DFT results

| crystal | case | method | remark | decadic logarithm of the reverse reaction rate constant, k in s⁻¹, at 400 °C | log10 of the reaction probability per surface collision at 400 °C |
|---|---|---|---|---|---|
| clean W(110) | reaction MoF6 → MoF5* + F* at a full inhibitor layer of aniline (bound by aniline → C6H6N* + ½ H2; 2.0 per nm²), less one molecule per cell,, 1.48 nm² periodic slab, gas held at 10 Pa | transition-state theory on r²SCAN+rVV10 | not checked against measurements; from a constrained structure, not a true saddle; other bonds change too; with estimated vibrations | 3.2 | 0.0 |